At the HSE level, Ti_Si–S_C in 4H-SiC (4H polytype, charge +1, spin 1/2, on the quasi-cubic site of C and the quasi-cubic site of Si, about Cs symmetry, nucleus: C with 4 Si at 1.87 to 1.89 Å, 4.05 Å from the atom with the most spin, mean of 2 alike) (remark: not fully relaxed) shows a smallest-magnitude principal value of the ¹³C hyperfine tensor of 11.4 MHz, an intermediate-magnitude principal value of the ¹³C hyperfine tensor of 11.6 MHz, a largest-magnitude principal value of the ¹³C hyperfine tensor of 14.4 MHz and a part of the ¹³C hyperfine constant a_iso due to core-electron spin polarization of -0.61 MHz.
At the HSE level, Pd_C in diamond (C) (charge +1, spin 1/2, about C3v symmetry, nucleus: C with 4 C at 1.54 to 1.57 Å, 2.55 Å from the atom with the most spin, mean of 6 alike) shows a smallest-magnitude principal value of the ¹³C hyperfine tensor of 4.71 MHz, an intermediate-magnitude principal value of the ¹³C hyperfine tensor of 5.20 MHz, a largest-magnitude principal value of the ¹³C hyperfine tensor of 8.92 MHz and a part of the ¹³C hyperfine constant a_iso due to core-electron spin polarization of -1.19 MHz.